Simulation summary

- B3 Ga1 N4 (space group No. 44), at 6 GPa: PET-OMAD-S+D3(BJ) (machine-learned potential) average volume per atom 9.1 Å3/atom
- Ba5 O14 V5 (space group No. 164), (0001) plane strained biaxially by +1%: DFT (r2SCAN) average volume per atom 14.7 Å3/atom
- CaAuO2 (space group Cmmm): DFT (LDA) (remark: doubtful: it includes the strain energy of another functional's geometry) formation energy from the elements -1.73 eV atom⁻¹
- C6H8N10O10 (space group P-1), +0.8% biaxial strain in the (010) plane: HSE06+D3 calculated band-gap energy 3.56 eV
- NbTi2SSe5 (space group P3m1): r2SCAN+rVV10 calculated band-gap energy 0.00 eV
- PdPtB (space group Pmn21): r2SCAN+rVV10 average DOS within approximately ±0.4 eV of the Fermi level 0.250 states/eV per atom
- ordered Mg₀.₅Hg₀.₅S (space group No. 156): DFT-PBEsol minimum optical phonon frequency ω_min at the Γ point (imaginary modes negative) 44.98 cm^-1
- Ag2 As1 F5 O1 (space group No. 44), (001) plane strained biaxially by -2%: DD-RSH-CAM calculated lowest direct band-gap energy E_dir 6.450 eV, median ħω of optical transitions 16.45 eV
- Al3 Cu3 Sc1 Zr2 (space group No. 38): r2SCAN+SOC average DOS within approximately ±0.2 eV of the Fermi level 0.510 states/eV per atom
- AgNi2AlTe4 (space group I-42m): MACE-MPA-0 (machine-learned potential) average volume per atom 27.3 Å3/atom
- Be2 S4 Se3 Zn5 (space group No. 160): DFT-PBEsol average volume per atom 19.1 Å3/atom
- Co3 Fe1 Ni6 Pd4 (space group No. 6): EAM (force field) minimum optical phonon frequency ω_min at the Γ point (imaginary modes negative) 46.89 cm^-1
- Li3 Nb2 Pt1 (space group No. 25), at the lattice parameters of Nb₂PtPd₃: hybrid DFT (HSE06) average DOS within approximately ±0.2 eV of the Fermi level 0.357 states/eV per atom
- chromium diarsenide (space group No. 205): OFR2 average DOS within approximately ±0.4 eV of the Fermi level 0.819 states/eV per atom, spin polarization near the Fermi level 25.56 %, highest spin moment of any atom 2.814 μ_B, energy per atom referenced to the C2/m structure 106.0 meV/atom
- hexalithium uranate (space group No. 166), (0001) plane strained biaxially by +1%: DFT (r2SCAN) calculated lowest direct band-gap energy E_dir 2.384 eV
- Sr2Pd4ZnGe3 (space group P-4m2): hybrid DFT (HSE06) average volume per atom 19.8 Å3/atom